Calculated properties

According to r²SCAN on r²SCAN+rVV10 geometries, a surface Ir atom (bonded to 9 Ir, and to Cl of the adsorbate; 0.1 Å above the adsorbate-free surface's top heavy atom) beside intact adsorbed SiMe3Cl on bare Ir(111) (coverage 0.98 per nm²) (remark: at best metastable, as a reacted form is lower) has a Bader charge of Ir (ground state) of 0.03 e and a Bader charge of Ir (with the core hole, counting its charge) of -0.12 e.